We ran HSE06+D3 on C10H10F6ClN2P (C2/m) (+4.5% shear strain between [100] and [010]) and found that its conduction-band effective mass is 3.47 m₀.